formula  space group  case  functional  result
CoCaSi2O6 pyroxene  -  -  r²SCAN+U  density 3.75 g/cm³; energy above competing phases -9 meV/atom
In2W15Ta2Sb  Amm2  -  r²SCAN  density 16.29 g/cm³; energy above competing phases 95 meV/atom; cohesive energy 7.11 eV/atom; states at Fermi level 0.45 per eV per atom
Hf18C14Bi6NI  P31m  -  r²SCAN  density 11.25 g/cm³; energy above competing phases 36 meV/atom; cohesive energy 6.97 eV/atom; states at Fermi level 0.21 per eV per atom
Mo2Li6Te3Se4  P312  -  r²SCAN+rVV10  density 4.90 g/cm³; energy above competing phases 72 meV/atom; cohesive energy 3.62 eV/atom
Sc2As  I4/mmm  -  r²SCAN  density 4.57 g/cm³; cohesive energy 4.72 eV/atom; states at Fermi level 0.854 per eV per atom
Pt2B  P63/mmc  -  r²SCAN  density 17.41 g/cm³; energy above competing phases 65 meV/atom; cohesive energy 6.07 eV/atom; states at Fermi level 0.62 per eV per atom
PaLi2I6  Pnma  -  r²SCAN+rVV10  density 5.09 g/cm³; energy above competing phases 14 meV/atom; cohesive energy 3.34 eV/atom
Li48AgO22N  Pm  no spin  r²SCAN  density 2.31 g/cm³; cohesive energy 3.74 eV/atom
SnGa2BeP4  I-4  -  r²SCAN+rVV10  density 4.07 g/cm³; energy above competing phases 3 meV/atom; cohesive energy 3.86 eV/atom
Zr3AlGe2Se3  Pmmn  -  r²SCAN  density 6.52 g/cm³; energy above competing phases 4 meV/atom; cohesive energy 5.15 eV/atom; states at Fermi level 0.19 per eV per atom
In31GdAs32  P-43m  -  r²SCAN+rVV10  density 5.60 g/cm³; energy above competing phases 27 meV/atom; cohesive energy 3.26 eV/atom
BiSn2Pt3Hf2Lu  I-4m2  -  r²SCAN  density 12.98 g/cm³; energy above competing phases 13 meV/atom; cohesive energy 5.84 eV/atom